- Sr2Rh2Cu in Immm: r2SCAN density of states at the Fermi energy 0.43 per eV per atom
- orthorhombic TiHfC in Pmmn: r2SCAN density of states at the Fermi energy 0.55 per eV per atom
- rhombohedral Cr6CaS8 in R-3: r2SCAN density of states at the Fermi energy 0.086 per eV per atom
- hexagonal Ti10Si3As3 in P-62m: r2SCAN density of states at the Fermi energy 0.67 per eV per atom
- monoclinic RhNiLa4 in P2_1/m: r2SCAN density of states at the Fermi energy 1.10 per eV per atom
- Zr5Co2Pt in I4/mcm: r2SCAN density of states at the Fermi energy 1.06 per eV per atom
- cubic AuCo4Ta in F-43m: r2SCAN density of states at the Fermi energy 0.97 per eV per atom
- tetragonal Pd4TiLa2Sb3 in P-4m2: r2SCAN density of states at the Fermi energy 0.41 per eV per atom
- Ca2Rh5GaB2 in P4/mbm: r2SCAN density of states at the Fermi energy 0.28 per eV per atom
- Rh5IrB4 in C2/m: r2SCAN density of states at the Fermi energy 0.47 per eV per atom
- cubic Cr2InTe4 in Fd-3m: r²SCAN+rVV10 density of states at the Fermi energy 0.31 per eV per atom
- tetragonal AlInY6 in P4/mmm: r2SCAN density of states at the Fermi energy 0.72 per eV per atom
- tetragonal In3Pt4Ba2Sb in P-4m2: r2SCAN density of states at the Fermi energy 0.37 per eV per atom
- hexagonal In3CuY3Ge2 in P-62m: r2SCAN density of states at the Fermi energy 0.41 per eV per atom
- tetragonal InZn11 in I4_1/amd: r2SCAN density of states at the Fermi energy 0.23 per eV per atom
- CaPd2SiAs in I4mm: r2SCAN density of states at the Fermi energy 0.43 per eV per atom
- monoclinic In3Pt2Ca2Ge in Cm: r2SCAN density of states at the Fermi energy 0.34 per eV per atom
- hexagonal PdHf5Sb3 in P6_3/mcm: r2SCAN density of states at the Fermi energy 0.58 per eV per atom
- orthorhombic Ga2Eu in Imma: r2SCAN density of states at the Fermi energy 0.49 per eV per atom
- orthorhombic IrFe3P2 in Pmc2_1: r2SCAN density of states at the Fermi energy 0.21 per eV per atom
- monoclinic Ni2Fe in C2/m: r2SCAN density of states at the Fermi energy 0.82 per eV per atom
- cubic AgPt4Eu in F-43m: r2SCAN density of states at the Fermi energy 0.94 per eV per atom
- monoclinic CoCuRbSe3 in P2_1/m: r2SCAN density of states at the Fermi energy 0.50 per eV per atom
- orthorhombic La3Ge5 in Cmcm: r2SCAN density of states at the Fermi energy 0.65 per eV per atom